Calculated properties

With HSE, we obtain for HfGeO₄ (P4/nbm) an a of 5.101 Å, a c lattice constant of 4.686 Å, a density ρ of 8.583 g/cm3, a mean distance to the closest neighbouring atom of 1.848 Å and a separation of the closest pair of atoms of 1.779 Å. With HSE12s, we obtain for a (001) thin film of Ni₃GeSi₂ (t_film ≈ 8 Å, surface ∥ parent {101}_tet) (remark: doubtful) a vacuum work function of 4.6 eV. Calculations on Mg₃HgTe₃Se (R3m) with GGA-PBEsol (remark: doubtful) yield an average high-frequency dielectric constant of 7.119 and a directionally averaged long-wavelength refractive index of 2.668. Calculations on Mn₃CuIn₄ (I4/mmm) with PBEsol+SOC (remark: not the ground state; doubtful) yield a ΔE_mix vs. P4/mmm MnIn and P4/mmm CuIn of -8.137 meV atom⁻¹.